First-principles data

Q: What does HSE06 give for Tl2Sc2TeS6 in C2/m?
A: The theoretical band gap is 1.89 eV.

Task: estimate the r2SCAN result for Nb5Mn4Fe in P4/mmm.
Answer: reflectance (450 nm) 61 %, reflectance (550 nm) 63 %, reflectance (633 nm) 63 % and reflectance (650 nm) 62 %

Task: estimate the r2SCAN result for Y3Ag2Zn7 in R-3m.
Answer: field gradient Vzz (Ag) -3.73 ×10²¹ V/m² and field gradient's asymmetry (Ag) 0.00

Q: What does r2SCAN give for Mg3MnIr2 in Fd-3m?
A: The quadrupole coupling size (Mn) is 24.0 MHz and the highest NQR line (Mn) is 7.21 MHz.